Compound  Space group  Functional  ρ [g/cm³]  E_compound − E_competing phases [meV atom⁻¹]  Cohesive energy [eV/atom]
Sc2GeS5  P63/mmc, No. 194  r2SCAN+rVV10  3.00  150  4.87